First-principles data

We ran r2SCAN meta-GGA on KBa4B3N6 in Im-3m and found that its highest N NQR frequency is 0.478 MHz. When cubic Y2HgS4 in Fd-3m, cubic is calculated with r²SCAN+rVV10, the highest S NQR frequency is 7.00 MHz. We ran r²SCAN+rVV10 on cubic Ba2HfZrS6 in Fm-3m, cubic and found that its highest S NQR frequency is 0.672 MHz. When cubic Rb2CaGeI6 in Fm-3m, cubic is calculated with r²SCAN+rVV10, the highest I NQR frequency is 142 MHz. We ran r²SCAN+rVV10 on cubic NaTl2IrCl6 in Fm-3m, cubic and found that its highest Cl NQR frequency is 18.2 MHz.